Simulation summary

[ωB97M-V//ωB97X-D3(BJ)] reaction SiHBrI2(g) + e⁻ → SiHI2⁺(g) + Br(g) + 2e⁻ (remark: not checked against measurements): thermodynamic threshold energy at 0 K = 11.07 eV
[PBE0-D3(BJ)//ωB97X-D3(BJ)] gas-phase ion-pair formation e⁻ + ZrCp(OH) → Zr(OH)⁺ + Cp⁻ + e⁻ (remark: not checked against measurements): thermodynamic threshold energy at 0 K = 8.99 eV